First-principles data

With PBEsol+DMFT, we obtain for tetragonal Ca1 La2 Ru1 Y1 (P4/mmm, No. 123) a theoretical bandgap energy of 0.00 eV.
With HSE06, we obtain for monoclinic Cu2 Ni1 Sn4 (C2/m, No. 12) (uniaxial strain ε = +1% along [001]) a theoretical bandgap energy of 0.00 eV.
With WC, we obtain for RhZn2Ga (P4/mmm) a theoretical bandgap energy of 0.00 eV.
Calculations on tetragonal Cs1 Li2 Rb1 Se2 (P4mm, No. 99) (fixed CsRbLi2S2 cell) with evGW0@PBEsol yield a theoretical bandgap energy of 4.18 eV.